Calculated properties

[Boltzmann equation in r2SCAN] Sc2MoO6 [P42/mnm]: fraction of the phonon thermal conductivity carried by interband tunneling at room temperature (r2SCAN BTE) = 11.43 %, κph anisotropy ratio (max/min, 300 K, r2SCAN-BTE) = 1.03, κ_lat along the lowest-conductivity axis (T = 300 K, BTE, r²SCAN) = 7.05 W/m·K, mean relative phonon linewidth at room temperature (BTE, r2SCAN) = 3.86 %, average lattice thermal conductivity at room temperature from the Boltzmann transport equation with r2SCAN = 7.12 W/m·K, direction-averaged κL (r2SCAN, 300 K, 20 nm grains) = 3.97 W/m·K
[r2SCAN with the gap of HSE06, with independent particles] Sm4N2S3 [C2/m]: film k at 193 nm = 1.49, n (film, λ = 193 nm) = 2.39
[r2SCAN] Ni2Bi3 [R-3c]: ΔHf = 0.0 eV per atom
[r2SCAN] CuMg2GaSe4 [I-42m]: clamped-ion permittivity ε∞ computed with the r2SCAN functional = 6.14
[TASK] SbO2F [Cc]: theoretical band gap = 2.7 eV
[HSE06, without spin-orbit coupling] lithium beryllium silicate [Pc]: theoretical photodiode band gap = 8.04 eV
[Boltzmann equation in r2SCAN] Mg2Zn3SeS4 [I-4m2]: fraction of the phonon thermal conductivity carried by interband tunneling at room temperature (r2SCAN BTE) = 1.56 %, κph anisotropy ratio (max/min, 300 K, r2SCAN-BTE) = 1.83, κ_lat along the lowest-conductivity axis (T = 300 K, BTE, r²SCAN) = 8.64 W/m·K, mean relative phonon linewidth at room temperature (BTE, r2SCAN) = 1.32 %, isotropic average of the lattice thermal conductivity at room temperature at the r2SCAN level = 13.4 W/m·K
[r2SCAN] Cu8Be [I4/mmm], spin-orbit: if heavy: r2SCAN electron-phonon resistivity at room temperature in the lowest-resistivity direction, including any SOC correction = 3.10 μΩ·cm, r2SCAN electrical resistivity anisotropy ratio (max/min, including any SOC correction) = 1.01, phonon-limited resistivity at 77 K from the Ziman formula (r2SCAN, including any spin-orbit correction) = 0.43 μΩ·cm, phonon-limited temperature coefficient of resistivity α (300 K) = 0.382 % per K, electron Drude lifetime τD at room temperature from r2SCAN, with spin–orbit correction if any = 24.2 fs, unscreened free-carrier plasma energy (r2SCAN meta-GGA, any SOC correction included) = 8.06 eV
[linear response in r2SCAN] Sc3PdGa3 [C2/m]: total EPC strength = 0.34
[r2SCAN+rVV10] Th4Co3Sb8 [P-4m2]: crystallographic density Dx = 9.38 g cm⁻³, energy relative to the most stable decomposition products = 17 meV/atom, cohesive energy = 4.91 eV per atom, D(EF) = 0.35 per eV per atom
[r2SCAN] perovskite Ti3AlN: modulus of rigidity = 28 GPa, modulus of elasticity in tension = 81 GPa
[r2SCANh] Ba2Ti6O11N2 [Cm]: ΔHf = -3.1 eV per atom
[r2SCAN] Cr5B3 [I4/mcm]: compression modulus = 311 GPa
[r2SCAN] MnIrCl6 [Fm-3m]: ΔHf = -0.8 eV per atom
[r2SCAN] (10-1)-oriented Ag2InGaO4 surface [C2/m]: E_surf = 0.8 J/m²
[r2SCAN+rVV10] calcite-type sodium nitrate: crystallographic density Dx = 2.38 g cm⁻³, energy relative to the most stable decomposition products = -255 meV/atom, cohesive energy = 3.95 eV per atom [measured: density 2.3 g/cm³ (298 K), cohesive energy 3.7216 eV per atom (enthalpy of atomisation at 298.15 K)]
[r2SCAN+rVV10] ordered Hg0.2Cd0.8S [R3m]: modulus of rigidity = 15 GPa, modulus of elasticity in tension = 43 GPa
[r2SCAN+rVV10] Ba4Sn9Bi3 [R3m]: ratio of the second-largest to the largest principal plasma energy = 0.63, solar absorptivity of a planar surface = 35 %, T_vis (daylight, 10 nm thick film) = 24 %, plasmonic figure of merit −ε′/ε″ at 1550 nm = 0.24, reflectivity at 1550 nm = 72 %, absolute reflectance anisotropy between polarizations at 1550 nm = 16 points
[r2SCAN+U] CaV3O8 [C2/m]: wavenumber of the softest optical phonon = 88 cm^-1
[r2SCAN] ZrSnO4 [P2/c], (111) surface: E_surf = 1.3 J/m²
[r2SCAN, with independent particles] Zr8O2N3 [C2/m]: film k at 365 nm = 2.18, n (film, λ = 365 nm) = 2.43
[r2SCAN] ordered ZnSe0.75S0.25 [R3m]: crystallographic density Dx = 5.02 g cm⁻³, energy relative to the most stable decomposition products = 9 meV/atom, cohesive energy = 2.93 eV per atom
[r2SCAN+rVV10] Sc4O [Cmce]: volume per atom = 19 Å^3/atom
[r2SCAN+rVV10] ordered CdTe0.5S0.5 [R3m]: modulus of rigidity = 14 GPa, modulus of elasticity in tension = 39 GPa